Computed values

## HfSn<sub>2</sub>S<sub>5</sub>Se (Cm)
r2SCAN+rVV10 results
unit-cell parameter a: 13.70 angstrom
b-axis lattice constant: 3.671 angstrom
c lattice constant: 8.712 angstrom
density ρ: 5.144 g/cm³
⟨d<sub>NN</sub>⟩: 2.564 angstrom
angle β between the conventional lattice vectors a and c: 105.1 °

## In<sub>3</sub>Ga<sub>4</sub>SbAs<sub>6</sub> (R3m)
PET-OMat-S (machine-learned potential) results
E<sub>form</sub>: -0.24 eV/atom

## Ru<sub>2</sub>As<sub>3</sub>N (Pm)
r²SCAN results
E<sub>form</sub>: -0.02 eV/atom

## beryllium selenide (P6<sub>3</sub>/mmc), under 4 GPa pressure
GGA-PBEsol results
cell volume per atom: 14.0 Å^3/atom

## Au<sub>3</sub>Ag<sub>6</sub>Sn<sub>2</sub>Bi (P3m1)
GGA-PBEsol results
mean density of states in a window of roughly ±0.4 eV centred on E<sub>F</sub>: 0.298 states/eV per atom

## Fe<sub>7</sub>Ni<sub>2</sub> (P-3m1), +1.2% biaxial strain parallel to (0001)
MEAM (force field) results
ΔE vs. the undeformed cell: 3.706 meV/atom
average in-plane stress (tensile positive): 4.161 GPa

## Sr3AsClBr2 (P4/mmm)
r²SCAN results
bulk modulus B: 33 GPa

## C9H9ClO3 (P21)
RS-DDH results
calculated direct gap E<sub>g</sub>,dir: 6.070 eV

## CrGeAl<sub>2</sub> (I4/mmm)
BEEF-vdW results
mean density of states in a window of roughly ±0.4 eV centred on E<sub>F</sub>: 0.524 states/eV per atom
maximum spin magnetic moment on a single atom: 2.284 μ_B

## Co<sub>3</sub>AgAl<sub>4</sub> (Im-3m)
MS-B86bl results
remark: doubtful
cell volume per atom: 12.8 Å^3/atom

## Co<sub>11</sub>Si<sub>5</sub> (Pm-3m)
MS-PBEl results
mean density of states in a window of roughly ±0.4 eV centred on E<sub>F</sub>: 0.397 states/eV per atom
spin polarization ratio near the Fermi energy: 11.91 %
maximum spin magnetic moment on a single atom: 1.424 μ_B

## Pb<sub>2</sub>SeTe (Imma)
GGA-PBEsol results
total-energy difference E − E(ordered P4/mmm): -14.16 meV/atom